Simulation summary

## GeSi₃C (space group Cm, monoclinic), under biaxial strain of +3% in the (001) plane, other dimensions fixed
PET-OMat-S (machine-learned potential) results
total energy per atom referenced to zero strain: 21.92 meV per atom
average in-plane stress (σxx + σyy)/2 (tensile > 0): 6.632 GPa

## CaCu5-type LaCo5 (space group P6/mmm), +1.6% biaxial strain in the (11-20) plane, other dimensions held
DFT-PBEsol results
remark: doubtful
total energy per atom referenced to zero strain: 6.568 meV per atom

## HfO₂ (hafnium(IV) oxide) (space group Pca2₁, orthorhombic), +2% strain applied along the [100] axis
PET-OMAD-S (machine-learned potential) results
total energy per atom referenced to zero strain: 4.193 meV per atom
uniaxial stress (tension positive): 6.036 GPa

## K₂SbNbO₆ (space group Pmm2, orthorhombic), (100)-plane biaxial strain: -2%
DFT-PBEsol results
total energy per atom referenced to zero strain: 12.66 meV per atom
average in-plane stress (σxx + σyy)/2 (tensile > 0): -8.567 GPa

## Al₂NiNb (space group I4̄m2, tetragonal), (001)-plane biaxial strain: +1.5%
MACE-MPA-0 (machine-learned potential) results
total energy per atom referenced to zero strain: 4.884 meV per atom
average in-plane stress (σxx + σyy)/2 (tensile > 0): 3.377 GPa

## Ga₂AgLiS₄ (space group I4̄2m, tetragonal), (001)-plane biaxial strain: +2.4%
PET-OMat-S+D3(BJ) (machine-learned potential) results
total energy per atom referenced to zero strain: 5.817 meV per atom
average in-plane stress (σxx + σyy)/2 (tensile > 0): 1.896 GPa

## Sr2SnTiO6 (space group I4/m), -1% biaxial strain in the (100) plane
DFT (LDA) results
total energy per atom referenced to zero strain: 2.830 meV per atom
average in-plane stress (σxx + σyy)/2 (tensile > 0): -3.758 GPa

## NbScLaNaO₆ (space group C2/m, monoclinic), +1% strain applied along the [100] axis
DFT-PBEsol results
total energy per atom referenced to zero strain: 0.814 meV per atom
uniaxial stress (tension positive): 2.296 GPa

## BaSrZr2O6 (space group P4/mmm), -3% biaxial strain in the (001) plane
SevenNet-0 (machine-learned potential) results
total energy per atom referenced to zero strain: 31.38 meV per atom
average in-plane stress (σxx + σyy)/2 (tensile > 0): -11.78 GPa

## Pb₂SbNbO₆ (space group Amm2, orthorhombic), (001)-plane biaxial strain: +1.6%
SevenNet-0 (machine-learned potential) results
total energy per atom referenced to zero strain: 4.686 meV per atom
average in-plane stress (σxx + σyy)/2 (tensile > 0): 2.750 GPa

## Bi3InS3Se3 (space group R3m), -1% biaxial strain in the (001) plane
PET-MAD-S 1.6+D3(BJ) (machine-learned potential) results
total energy per atom referenced to zero strain: 1.571 meV per atom
average in-plane stress (σxx + σyy)/2 (tensile > 0): -0.956 GPa

## Janus SnSSe, (0001)-plane biaxial strain: -0.5%
PBE+D3(BJ) results
total energy per atom referenced to zero strain: 0.488 meV per atom
average in-plane stress (σxx + σyy)/2 (tensile > 0): -0.658 GPa

## Nb₂Ti₃N₅ (space group R3̄m, rhombohedral), (101̄0)-plane biaxial strain: -0.8%
PET-OMAD-S (machine-learned potential) results
total energy per atom referenced to zero strain: 1.913 meV per atom
average in-plane stress (σxx + σyy)/2 (tensile > 0): -3.946 GPa

## BiSbTe₃ (space group R3̄m, rhombohedral), +1.5% strain applied along the [11̄00] axis
PET-OMAD-S+D3(BJ) (machine-learned potential) results
total energy per atom referenced to zero strain: 0.594 meV per atom
uniaxial stress (tension positive): 0.421 GPa

## PbSiGe₂ (space group P3m1, trigonal), (0001)-plane biaxial strain: +3%
DFT-PBEsol results
remark: doubtful
total energy per atom referenced to zero strain: 15.51 meV per atom

## GaCoHf (space group P6̄2m, hexagonal), under biaxial strain of -4.5% in the (101̄0) plane, other dimensions fixed
SevenNet-l3i5 (machine-learned potential) results
total energy per atom referenced to zero strain: 67.20 meV per atom
average in-plane stress (σxx + σyy)/2 (tensile > 0): -17.17 GPa

## Sn₃Ge₃Si₂ (space group Pmm2, orthorhombic), +2% strain applied along the [010] axis
GFN1-xTB (tight binding) results
total energy per atom referenced to zero strain: 2.277 meV per atom
uniaxial stress (tension positive): 1.361 GPa

## Sn (space group P63/mmc), +0.8% biaxial strain in the (11-20) plane
PET-MAD-S 1.6 (machine-learned potential) results
total energy per atom referenced to zero strain: 1.086 meV per atom
average in-plane stress (σxx + σyy)/2 (tensile > 0): 0.590 GPa

## monoclinic TaBiBa₂O₆, (100)-plane biaxial strain: -1%
PET-OMAD-S (machine-learned potential) results
total energy per atom referenced to zero strain: 2.760 meV per atom
average in-plane stress (σxx + σyy)/2 (tensile > 0): -2.849 GPa

## indium monoantimonide-I, uniaxial ε_[111] = +2.4%, ε⊥ = 0
PET-MAD-S 1.6 (machine-learned potential) results
total energy per atom referenced to zero strain: 5.193 meV per atom
uniaxial stress (tension positive): 1.914 GPa

## AlGa₂N₃ (space group P3m1, trigonal), (101̄0)-plane biaxial strain: +0.8%
PET-MAD-S 1.6 (machine-learned potential) results
total energy per atom referenced to zero strain: 1.783 meV per atom
average in-plane stress (σxx + σyy)/2 (tensile > 0): 3.159 GPa

## InGaZnO₄ (indium gallium zinc oxide) (space group R3m, rhombohedral), +2% strain applied along the [112̄0] axis
MACE-MPA-0 (machine-learned potential) results
total energy per atom referenced to zero strain: 2.069 meV per atom
uniaxial stress (tension positive): 2.705 GPa

## Al₂YLaO₆ (space group R32, rhombohedral), uniaxial ε_[0001] = -3%, ε⊥ = 0
DFT-PBE results
total energy per atom referenced to zero strain: 12.04 meV per atom
uniaxial stress (tension positive): -11.86 GPa

## TiZrSi₂ (space group P2₁/m, monoclinic), (100)-plane biaxial strain: -0.5%
PET-OMat-S (machine-learned potential) results
total energy per atom referenced to zero strain: 0.765 meV per atom
average in-plane stress (σxx + σyy)/2 (tensile > 0): -1.497 GPa

## ZnO (space group F-43m), -4.5% biaxial strain in the (110) plane
Tersoff (force field) results
total energy per atom referenced to zero strain: 9.007 meV per atom
average in-plane stress (σxx + σyy)/2 (tensile > 0): -1.865 GPa

## hexagonal gallium monophosphide, (0001)-plane biaxial strain: +1%
PET-OMat-S (machine-learned potential) results
total energy per atom referenced to zero strain: 2.482 meV per atom
average in-plane stress (σxx + σyy)/2 (tensile > 0): 1.866 GPa

## Ga₄CoTh (space group Cmcm, orthorhombic), uniaxial ε_[001] = -4.5%, ε⊥ = 0
PET-OMat-S (machine-learned potential) results
total energy per atom referenced to zero strain: 19.35 meV per atom
uniaxial stress (tension positive): -7.968 GPa

## AlB2-type zirconium boride (space group P6/mmm, hexagonal), +3.6% strain applied along the [112̄0] axis
PET-OMat-S (machine-learned potential) results
total energy per atom referenced to zero strain: 18.50 meV per atom
uniaxial stress (tension positive): 15.55 GPa

## TiZrNbHfO₈ (space group I4̄, tetragonal), under biaxial strain of +3.6% in the (001) plane, other dimensions fixed
SevenNet-l3i5 (machine-learned potential) results
total energy per atom referenced to zero strain: 42.00 meV per atom
average in-plane stress (σxx + σyy)/2 (tensile > 0): 15.44 GPa

## InLi₂Sb (space group P4/mmm, tetragonal), under biaxial strain of +2.4% in the (001) plane, other dimensions fixed
DFT-PBEsol results
remark: doubtful: the k-mesh, or the interpolation on it, may be too coarse
total energy per atom referenced to zero strain: 5.927 meV per atom
average in-plane stress (σxx + σyy)/2 (tensile > 0): 2.131 GPa

## Co₄NbTa (space group P6̄m2, hexagonal), (0001)-plane biaxial strain: -1.6%
DFT-PBE results
remark: doubtful
total energy per atom referenced to zero strain: 7.754 meV per atom

## NiPtSi₂ (space group Pm, monoclinic), applied [100]–[010] shear of +3%
PET-OMat-S (machine-learned potential) results
total energy per atom referenced to zero strain: 2.846 meV per atom
shear stress: 2.380 GPa